Computed values

r²SCAN predicts that intermetallic Ta3Mo5 (space group R-3m) has a bulk modulus of 250 GPa.

HSE predicts that C12H28Cl2CuN4O10 (space group P-1) has a calculated band gap of 3.65 eV.

r2SCAN+rVV10 shifted to the HSE06 gap gives KRbSb2S4 (space group C2) a refractive index at 589 nm (along b) of 2.22, a refractive index at 589 nm (at 17° from a) of 2.46 and a refractive index at 589 nm (at 14° from c) of 2.97.

r²SCAN predicts that BiSc6Sb3As2 (space group C2/m) has a mean interband ε2 from 800 to 2500 nm of 12.

r²SCAN gives tantalum nickel arsenide (TaNiAs2) (space group P-3m1) a nearest neighbours (Ni–As) of 2.41 Å and a nearest neighbours (Ta–As) of 2.62 Å.

r2SCAN shifted to the HSE06 gap + SOC gives RbTlUO4 (space group I4mm) an onset of direct absorption at 1 per μm of 3.79 eV, a calculated onset above band gap of 0.57 eV, an onset of direct absorption at 10 per μm of 4.43 eV, a direct absorption at 589 nm of 0.00 per μm and an efficiency of an ideal solar cell 0.5 μm thick by direct absorption of 0.4 %.

r²SCAN gives ytterbium rhodium fluoride (YbRhF6) (space group Fm-3m) an electron density of states mass of 22 m_e, an effective density of conduction states at 300 K of 2.7e+21 per cm³, a distance to the next conduction band of its spin of 2.19 eV, a distance to the conduction bottom of the other spin of 2.22 eV, a hole mass of 10 m_e and a hole density of states mass of 21 m_e.

r²SCAN predicts that intermetallic BaNi3Ag2 (space group P6/mmm) has a resistivity times mean free path along worst axis of 21.1 ×10⁻¹⁶ Ω m² and a spin polarisation of current of 37 %.

r2SCAN+rVV10 predicts that rubidium bismuth cadmium selenide (RbBiCdSe3) (space group P21/m) has a mean Bader charge (Rb) of 0.82 e, a mean Bader charge (Bi) of 1.15 e, a mean Bader charge (Cd) of 0.71 e and a mean Bader charge (Se) of -0.89 e.

r2SCAN+rVV10 shifted to the HSE06 gap predicts that Re2O13S2 (space group Pba2) has a refractive index at 589 nm (along a) of 2.02, a refractive index at 589 nm (along b) of 2.07 and a refractive index at 589 nm (along c) of 1.93.

r2SCAN+U predicts that barium iron fluoride (BaFeF5) (space group C2/c) has an energy of formation of -3.32 eV per atom.

r2SCAN+U shifted to the HSE06 gap gives sodium nickel rhodium oxide (Na4NiRhO6) (space group C2) a refractive index at long wavelengths of 2.81, an electronic permittivity of 7.92, a birefringence at long wavelengths of 0.780, a birefringence at 589 nm of 0.436, an onset of direct absorption at 1 per μm of 1.56 eV and a calculated onset above band gap of 0.02 eV.